Calculated properties

According to GGA-PBE, a (100)-oriented surface of LaSi2NbO8 (No. 119) (film thickness 3.4 Å) has an ionization energy of 6.68 eV. According to PBE+U, Sb substituting for Pb in tetragonal PbTiO3 (P4mm) (25% Sb) has a net magnetic moment of the simulation cell (spin only) of 1 μ_B and a max. atomic spin moment m_s of 0.273 μ_B. At the GGA-PBEsol level, a (100)-oriented surface of ordered Ga0.5Al0.5P (No. 115) (film thickness 13.6 Å) shows an EA of 4.57 eV. At the GGA-PBEsol level, a (100)-oriented surface of In2AlSb3 (No. 119) (film thickness 9.1 Å) shows a computed minimum direct energy gap of 0.790 eV.